At the isotropic Eliashberg theory in PBEsol level, Zr4CuP [P4/mcc] shows an isotropic Eliashberg T_c of 1.7 K.
At the isotropic Eliashberg theory in PBEsol level, YScS2 [R-3m] shows an isotropic Eliashberg T_c of 3.9 K.
Measurements on NbC (Fm-3m) find a superconducting temperature of 11.1 K. According to isotropic Eliashberg theory in PBEsol, NbC [R-3m] has an isotropic Eliashberg T_c of 20.3 K.
According to isotropic Eliashberg theory in r²SCAN, Ti2InH2 [I4/mmm] has an isotropic Eliashberg T_c of 0.1 K.
According to isotropic Eliashberg theory in PBEsol, Sc2Tc3Ru [P63/mmc] has an isotropic Eliashberg T_c of 10.3 K.
According to isotropic Eliashberg theory in PBEsol, Lu4RuOs [P4/mmm] has an isotropic Eliashberg T_c of 0.0 K.
At the isotropic Eliashberg theory in PBEsol level, Sr2Cd [I4/mmm] shows an isotropic Eliashberg T_c of 0.0 K.
At the isotropic Eliashberg theory in PBEsol level, Os2Pd2Be3 [I4/mmm] shows an isotropic Eliashberg T_c of 0.0 K.